Calculated properties

Formula & Case & Theory & Remark & Solute segregation energy, referenced to a substitutional site in bulk Cu (negative values favour segregation) [eV] \\
\hline
Ti at a Σ = 13 (320)[001] symmetric tilt GB in face-centred cubic Cu & solute on the most highly compressed Cu site, 0.69 nm² of boundary per solute atom & r²SCAN & this method missed its lab check & 0.29 \\